Relaxed structures from a DFT study of Si on Al's site next to Zr on Al's site in Al2O3 (R-3c)

They can include metastable forms, forms that only their symmetry keeps from distorting, and reference structures, such as a clean host or a free molecule. Many lattices were held, and may come from another functional. Learned potentials proposed many of the starting structures, and made any amorphous part.

A supercell with the defect (74 Al, 114 O, 1 Si and 1 Zr atoms, charge -1, net moment 1 μB), relaxed in HSE06:
190
Lattice="4.7596 10.9917 -4.3321 7.1393 -9.6178 -4.3321 -11.8989 -1.374 -4.3321" pbc="T T T"
Al -0.003 -0.001 -11.101
Al -0.008 -2.753 -10.598
Al -2.382 1.38 -10.606
Al 2.385 1.37 -10.606
O 1.651 -2.863 -9.753
O -0.731 -1.261 -9.758
O -3.308 0 -9.754
O 1.455 -0.001 -9.759
O -0.728 1.262 -9.759
O 1.653 2.862 -9.757
O -3.097 -5.365 -9.739
O -0.92 -4.118 -9.733
O -3.116 -2.856 -9.743
O 4.026 -1.268 -9.74
O 6.188 0 -9.736
O 4.02 1.264 -9.733
O -3.105 2.851 -9.732
O -0.913 4.121 -9.744
O -3.091 5.359 -9.733
O -5.422 6.908 -9.653
O 8.684 1.239 -9.639
Al -4.746 -5.481 -8.899
Al 0.001 -5.49 -8.9
Al -2.381 -1.372 -8.926
Al 2.374 -1.374 -8.921
Al 7.115 -1.371 -8.9
Al -4.755 2.741 -8.902
Al 0.003 2.745 -8.925
Al 4.748 2.749 -8.902
Al -2.357 6.844 -8.894
Al -0.002 0 -8.46
Al -4.773 -8.241 -8.423
Al -2.377 -4.117 -8.426
Al 2.382 -4.124 -8.431
Al -4.765 -0.001 -8.433
Al 4.75 0.002 -8.424
Al 9.504 -0.014 -8.412
Al -2.376 4.114 -8.425
Al 2.381 4.133 -8.434
Al -4.744 8.239 -8.408
O -3.834 -9.625 -7.593
O -1.646 -8.356 -7.571
O -6.417 -8.342 -7.557
O -4.033 -6.75 -7.569
O 0.703 -6.744 -7.575
O -6.196 -5.498 -7.575
O -1.465 -5.486 -7.572
O 3.293 -5.489 -7.582
O -4.025 -4.227 -7.581
O 0.726 -4.237 -7.594
O 5.485 -4.217 -7.596
O -6.396 -2.638 -7.595
O -1.657 -2.633 -7.593
O 3.111 -2.637 -7.594
O 7.858 -2.626 -7.574
O -3.845 -1.376 -7.594
O 0.921 -1.38 -7.612
O 5.668 -1.373 -7.579
O 10.429 -1.387 -7.55
O -6.401 -0.104 -7.582
O -1.662 -0.106 -7.613
O 3.103 -0.113 -7.582
O 7.852 -0.127 -7.557
O -4.034 1.489 -7.59
O 0.734 1.491 -7.612
O 5.48 1.48 -7.571
O 10.243 1.49 -7.582
O -1.453 2.748 -7.585
O -6.201 2.757 -7.577
O 3.305 2.753 -7.595
O 8.051 2.758 -7.564
O -4.022 4.009 -7.571
O 0.729 4.019 -7.597
O 5.484 3.995 -7.576
O -6.416 5.597 -7.564
O -1.642 5.597 -7.579
O 3.11 5.606 -7.584
O -3.818 6.866 -7.561
O 0.919 6.866 -7.595
O -6.414 8.126 -7.583
O -1.65 8.118 -7.57
O -4.016 9.723 -7.553
Al 0.005 -2.76 -6.767
Al -2.391 1.373 -6.763
Al 2.381 1.39 -6.769
Al -7.133 -6.869 -6.735
Al -2.38 -6.872 -6.746
Al 2.344 -6.848 -6.729
Al -4.764 -2.752 -6.74
Al 4.759 -2.751 -6.741
Al 9.512 -2.746 -6.734
Al -7.118 1.389 -6.732
Al 7.137 1.375 -6.744
Al -4.76 5.496 -6.742
Al 0.006 5.504 -6.741
Al 4.76 5.477 -6.735
Al -2.381 9.611 -6.732
Al -4.751 -5.501 -6.258
Al -0.012 -5.487 -6.253
Al 4.749 -5.499 -6.261
Al -7.124 -1.355 -6.26
Al -2.42 -1.364 -6.295
Al 2.384 -1.403 -6.282
Al 7.136 -1.368 -6.257
Al 4.759 2.745 -6.257
Al -9.499 2.764 -6.253
Al -4.757 2.754 -6.257
Al 0.025 2.775 -6.288
Al -2.384 6.868 -6.255
Al 2.386 6.872 -6.26
Al 2.353 -9.605 -6.246
Al 7.147 6.84 -6.246
O 1.464 -2.78 -5.464
O -0.717 -1.444 -5.525
O -3.136 0.127 -5.453
O 1.59 0.108 -5.489
O -0.891 1.34 -5.5
O 1.683 2.667 -5.471
O 1.623 -8.124 -5.405
O 6.355 -7.984 -5.393
O -0.927 -6.861 -5.412
O 3.81 -6.868 -5.424
O -3.102 -5.6 -5.416
O 1.641 -5.604 -5.417
O 6.406 -5.536 -5.426
O -5.471 -4.017 -5.412
O -0.729 -3.986 -5.417
O 4.035 -4.014 -5.426
O -7.969 -2.783 -5.419
O -3.301 -2.734 -5.422
O 6.217 -2.738 -5.413
O -10.071 -1.543 -5.387
O -5.487 -1.486 -5.424
O 4.019 -1.492 -5.418
O -7.858 0.129 -5.422
O 6.401 0.114 -5.414
O -5.684 1.38 -5.423
O 3.822 1.363 -5.42
O -3.094 2.638 -5.419
O 6.403 2.632 -5.41
O -7.856 2.652 -5.408
O -5.483 4.232 -5.411
O -0.716 4.232 -5.422
O 4.034 4.233 -5.42
O -3.3 5.492 -5.415
O 1.459 5.506 -5.426
O 6.223 5.475 -5.406
O 4.041 6.745 -5.421
O -0.739 6.753 -5.413
O 1.587 8.319 -5.426
O 3.721 9.501 -5.367
O -10.418 1.446 -5.346
Si -0.028 -0.01 -4.808
Al 4.748 -8.249 -4.596
Al -2.381 -4.109 -4.573
Al 2.394 -4.128 -4.564
Al -9.525 -0.004 -4.596
Al -4.779 -0.004 -4.564
Al 4.756 -0.013 -4.57
Al -2.365 4.137 -4.571
Al 2.382 4.145 -4.571
Al 4.766 8.239 -4.577
Al 2.374 -6.877 -4.086
Al -4.774 -2.752 -4.091
Al 0.039 -2.779 -4.051
Al 4.788 -2.766 -4.095
Al -7.148 1.379 -4.087
Al -2.486 1.421 -4.059
Al 2.43 1.438 -4.078
Al 0.004 5.52 -4.093
Al 4.767 5.497 -4.089
O 0.943 -4.198 -3.259
O -1.664 -2.865 -3.269
O 3.333 0.001 -3.264
O -4.154 1.306 -3.272
O -1.654 2.897 -3.271
O 3.175 2.922 -3.266
O 3.12 -5.413 -3.245
O 3.202 -2.939 -3.225
O 1.034 -1.643 -3.184
O -4.111 -1.279 -3.236
O -6.252 -0.003 -3.248
O 0.941 1.625 -3.206
O 0.945 4.208 -3.237
O 3.123 5.409 -3.249
O -1.949 0.118 -3.083
Al -2.461 -1.402 -2.379
Al 0.012 2.853 -2.369
Al 2.531 -1.448 -2.35
Zr 0.003 -0.042 -2.305
